DFT results

According to r2SCAN meta-GGA, Ba₆Ge₁₄Si₉TeO₅₄ (space group P3) has a net spin moment of 0.00 μB per atom.
According to r2SCAN meta-GGA, GdNb₁₅C₁₆ (space group Im3̄m) (remark: the magnetic order is undecided) has a site magnetic moment (max.) of 6.79 μ_B, a saturation magnetization of 0.22 T, a magnitude of the spin polarisation of the Fermi-level density of states of 2 % and an E(lowest non-FM order) − E(FM) of 1 meV per magnetic atom.
According to HSE06 hybrid DFT, Li3TaTe4 (space group P-43m) has a calculated smallest valence-to-conduction band separation at the same k-point of 2.75 eV.
According to r2SCAN meta-GGA, Pt3In5 (space group P4/nmm) has a bulk modulus B0 of 114 GPa.
According to the study of a defect (r2SCAN, against HSE06's band edges), interstitial H in AlTaN₂ (space group P6₃/mmc) has a defect formation energy for a midgap Fermi level, minimized over the allowed atomic chemical potentials of 2.31 eV.
According to r2SCAN meta-GGA, the (202̄1) face of Sm₂IrB₃ (space group P6/mmm) has an E_vac − EF of 3.41 eV.
At the r2SCAN meta-GGA level, R-phase bismuth ferrite shows a net spin moment of 0.00 μB per atom. In the lab, BiFeO3 (perovskite) shows a saturation moment per atom of 0.01 μB (in a saturating field, 5 K, weak ferromagnetism of canted antiferromagnet, epitaxial film, SQUID magnetometry).
At the r2SCAN meta-GGA level, Li3AgZn2Ge2O8 (space group P222) shows a cell volume per atom of 11.6 Å³/atom.
According to r2SCAN meta-GGA, the (001) surface of Pd5AlTe (space group P4/mmm) has a r2SCAN-calculated energy of nondissociative adsorption of H₂S of -0.38 eV.
At the r2SCAN meta-GGA level, the (100) surface of Hg4SeS3 (space group P-43m) shows a γ_surf of 0.17 J/m².
At the r2SCAN+rVV10 level, LaAcN₂ (space group Cm) shows a cell volume per atom of 19.8 Å³/atom.
According to r2SCAN meta-GGA, Ti₂ON (space group P6₃/mmc) has a calculated density of 5.37 g/cm^3, an E_compound − E_competing phases of 50 meV/atom, an energy of cohesion of 6.57 eV/atom and a DOS at the Fermi level of 0.38 per eV per atom.